When cyclo[CH(SiH$_3$)CHCHCHCH] on Si-terminated PtSi(011) (axes b < a < c) is calculated with detailed balance with unit sticking on rev-vdW-DF2 (remark: this method missed its lab check on binding energies), the log10 k$_{des}$ (s⁻¹) at 200 °C is -2.3, the log10 k$_{des}$ (s⁻¹) at 300 °C is 1.3 and the log10 k$_{des}$ (s⁻¹) at 400 °C is 3.8.